Calculations on an additional germanium atom in the amorphous Ta50C25N25 matrix (seeded in the largest open-volume sites and relaxed, site-averaged) with RPBE on r2SCAN geometries (remark: not checked against measurements; a learned potential made the glass; the glass settled further at some sites) yield a solution energy relative to bulk Ge of 1.01 eV.

With r2SCAN, we obtain for an additional rhenium atom in the amorphous W4N matrix (seeded in the largest open-volume sites and relaxed, site-averaged) (remark: not checked against measurements; a learned potential made the glass) a solution energy relative to bulk Re of 1.25 eV.

With r2SCAN, we obtain for an extra V atom in amorphous Ta4N (relaxed from the largest voids, mean over sites) (remark: not checked against measurements; a learned potential made the glass) a solution energy relative to bulk V of -0.07 eV.

Calculations on one Kr atom in amorphous phase of TiSi2O6 (lowest-energy interstitial site of one cell, centre 2.73 Å from the nearest pristine host atom, shortest contact with the host Kr···O 2.98 Å) with PBE0-D3(BJ) on r2SCAN+rVV10 geometries (remark: not checked against measurements; a learned potential made the glass; bonds of the glass change; counted from a lower form of the glass) yield an E_sol (vs. free gas, < 0 if bound) of 0.16 eV.

Calculations on the V_Ta–C complex in tantalum heminitride (Ta2N) in P-31m (C coordinated by 5 Ta, host N off-site, including the vacancy formation energy, μ_C from diamond, μ_Ta of elemental Ta) with r2SCAN (remark: not checked against measurements) yield a solution energy E_sol excluding zero-point energy of 1.94 eV.

With r2SCAN, we obtain for Pd on Ir's site in IrAl in Pm-3m (remark: not checked against measurements; the ideal crystal is unstable in this method) a Pd impurity formation energy, referenced to bulk Pd and bulk Ir of 0.58 eV.

With RPBE on r2SCAN geometries, we obtain for a Rh-for-Si substitution in nickel disilicide (NiSi2) in Fm-3m (Δμ_i ≤ 0 and vacancy E_f ≥ 0 as the only bounds on the rich limits, no limits from other compounds) (remark: not checked against measurements; may not be converged with the cell's size) a solution energy of Rh under Ni-rich conditions, relative to bulk Rh of -1.24 eV and a solution energy of Rh under Si-rich conditions, relative to bulk Rh of -0.77 eV.

With r2SCAN, we obtain for a Mn-for-Hf substitution in hafnium diboride (HfB2) in P6/mmm (remark: not checked against measurements; may not be converged with the cell's size) a Mn impurity formation energy, referenced to bulk Mn and bulk Hf of 2.91 eV.

With r2SCAN, we obtain for a Hf-for-Si substitution in nickel monosilicide (NiSi) in Pnma (Δμ_i ≤ 0 and vacancy E_f ≥ 0 as the only bounds on the rich limits, no limits from other compounds) (remark: not checked against measurements) a solution energy of Hf under Ni-rich conditions, relative to bulk Hf of -0.21 eV and a solution energy of Hf under Si-rich conditions, relative to bulk Hf of 0.74 eV.

Calculations on Ni on Si's site in IrSi in Pnma (rich limits set by the pure elements or spontaneous vacancies, ignoring other compounds) with RPBE on r2SCAN geometries (remark: not checked against measurements) yield a solution energy of Ni under Ir-rich conditions, relative to bulk Ni of 1.27 eV and a solution energy of Ni under Si-rich conditions, relative to bulk Ni of 2.60 eV.

With RPBE on rescaled r2SCAN geometries, we obtain for B trapped at a vacancy of Al in NbAl3 in I4/mmm (the lowest of the inequivalent Al sites, B next to 4 Nb and 8 Al, including the vacancy's formation, B taken from α-rhombohedral B, removed Al referred to the pure element) (remark: not checked against measurements) a solution energy E_sol excluding zero-point energy of 1.83 eV.

Calculations on vacancy-trapped sulfur in titanium (Ti) in P6_3/mmc (sulfur uptake from H2S with H2 evolution, at a site bordered by 10 Ti, counting the cost of creating the vacancy) with r2SCAN (remark: not checked against measurements) yield a solution energy E_sol excluding zero-point energy of -0.99 eV and a dissolution energy including zero-point vibrational energy of -1.08 eV.

Calculations on interstitial Cr in tantalum metal (Ta) in Im-3m with RPBE on r2SCAN geometries (remark: not checked against measurements) yield a solution energy of Cr relative to bulk Cr of 3.51 eV.

Calculations on a Ti-for-Mo substitution in molybdenum monocarbide (MoC) in P-6m2 with RPBE on r2SCAN geometries (remark: not checked against measurements) yield a Ti impurity formation energy, referenced to bulk Ti and bulk Mo of 0.07 eV.

Calculations on a K-for-Si substitution in cobalt disilicide (CoSi2) in Fm-3m (Δμ_i ≤ 0 and vacancy E_f ≥ 0 as the only bounds on the rich limits, no limits from other compounds) with optB86b-vdW on r2SCAN geometries (remark: not checked against measurements) yield a solution energy of K under Co-rich conditions, relative to bulk K of 4.87 eV and a solution energy of K under Si-rich conditions, relative to bulk K of 5.54 eV.

With PBEsol on r2SCAN geometries, we obtain for an additional potassium atom in the amorphous HfO2 matrix (+1 charge state, Fermi level at the middle of the gap, averaged over supercells using the most stable site in each) (remark: not checked against measurements; a learned potential made the glass; the glass settled further in some cells; this method may prefer other sites) a solution energy relative to bulk K of -1.61 eV and an insertion energy relative to an isolated K atom of -2.53 eV.